Calculated properties

At the DFT-r2SCAN level, CdPbP2 in I-42d shows a density ρ of 5.851 g/cm³, a mean nearest-neighbour distance of 2.590 angstrom, a cell parameter a of 6.015 angstrom, a c-axis lattice parameter of 11.97 angstrom and an average distance d$_{avg}$ from Pb to the 4 nearest atoms of 2.622 angstrom.
At the DFT-r2SCAN level, Zr$_{6}$Ni$_{2}$Li$_{3}$CuAl$_{6}$ in P$\bar{6}$ shows a density ρ of 5.017 g/cm³, a mean nearest-neighbour distance of 2.581 angstrom, a cell parameter a of 6.559 angstrom, a c-axis lattice parameter of 8.094 angstrom, an average distance d$_{avg}$ from Cu to the 9 nearest atoms of 2.713 angstrom and an average distance d$_{avg}$ from Li to the 9 nearest atoms of 2.761 angstrom.
At the DFT-r2SCAN level, K$_{2}$MgZrSe$_{2}$S$_{2}$ in P2/m shows a density ρ of 3.494 g/cm³, a mean nearest-neighbour distance of 2.793 angstrom, a cell parameter a of 6.858 angstrom, a lattice constant b of 3.890 angstrom, a c-axis lattice parameter of 7.753 angstrom and an angle between the a and c axes of the conventional cell of 107.2 degrees.
At the DFT-HSE06 level, Ir$_{2}$BiSbSe$_{2}$ in P2$_{1}$ shows a density ρ of 11.89 g/cm³, a mean nearest-neighbour distance of 2.567 angstrom, a cell parameter a of 6.247 angstrom, a lattice constant b of 6.246 angstrom, a c-axis lattice parameter of 6.251 angstrom and an angle between the a and c axes of the conventional cell of 90.72 degrees.